* 4H-silicon carbide, silicon-on-carbon antisite complexed with the carbon vacancy, 4H polytype, charge +2, C1 symmetry, local vibrational mode: the highest of 2, in a phonon gap: r2SCAN KE(defect Si)/KE(mode) 0.44, modal kinetic energy fraction (one Si at 2.15 Å from the defect Si) 0.24, modal kinetic energy fraction (one Si at 2.16 Å from the defect Si) 0.15, inclination to the c axis of the motion of the silicon atom in the defect 27 °
* wurtzite gallium nitride (space group P6$_3$mc), silicon substituting for gallium complexed with a hydrogen interstitial, charge 0, Cs symmetry, local vibrational mode: the highest of 11, mainly a stretch of Si-H: r2SCAN KE(defect H)/KE(mode) 0.97, inclination to the c axis of the motion of the hydrogen atom in the defect 72 °
* monoclinic HfO2 (space group P21/c), interstitial H next to interstitial N, charge 0, C1 symmetry, local vibrational mode: the highest of 4, mainly a stretch of N-H: r2SCAN KE(defect H)/KE(mode) 0.94, KE(defect N)/KE(mode) 0.07
* α-alumina (space group R$\bar{3}$c), zirconium substituting for aluminum complexed with a hydrogen interstitial, charge 0, C3 symmetry, local vibrational mode: the highest of 2, mainly a stretch of Zr-H: r2SCAN KE(defect H)/KE(mode) 0.99, inclination to the c axis of the motion of the hydrogen atom in the defect 0 °
* silicon-I, substitutional boron dopant complexed with a substitutional platinum dopant, charge -1, Cs symmetry, local vibrational mode: the 2nd highest of 3: r2SCAN (remark: less sure, as it changed much in a smaller cell) KE(defect B)/KE(mode) 0.65, kinetic energy distribution (KED) fraction for one silicon atom 2.09 Å from the defect's boron 0.13, kinetic energy distribution (KED) fraction for one silicon atom 2.10 Å from the defect's boron 0.07, tilt of the defect B atom's oscillation direction away from ⟨111⟩ 17 °
* quartz (silica) (space group P3$_2$21), sulfur substituting for oxygen complexed with an oxygen self-interstitial, charge 0, C1 symmetry, local vibrational mode: the only one, mainly a stretch of Si-O, in a phonon gap: r2SCAN KE(defect O)/KE(mode) 0.61, kinetic energy distribution (KED) fraction for one silicon atom 1.63 Å from the defect's oxygen 0.27, modal KE fraction (S neighbour, 1.69 Å from defect O) 0.03, inclination to the c axis of the motion of the oxygen atom in the defect 70 °
* beta-silicon nitride, titanium substituting for silicon complexed with a hydrogen interstitial, charge -1, Cs symmetry, local vibrational mode: the 6th highest of 8, mostly of atoms other than the defect's H, in a phonon gap: r2SCAN modal KE fraction (N neighbour, 2.12 Å from defect H) 0.40, fraction of the mode's kinetic energy on a nearby N atom (larger contribution of 2 such atoms) 0.12, fractional contribution of a nearby nitrogen atom to the kinetic energy of the mode (lesser of 2 such contributions) 0.10, greater of the fractional contributions to the mode kinetic energy from the 2 Si neighbours 1.78 Å away from the H of the defect 0.09, fraction of the mode's kinetic energy on a Si atom 1.78 Å from the defect's H atom (smaller fraction of 2 such atoms) 0.09, modal KE fraction (N neighbour, 2.06 Å from defect H) 0.04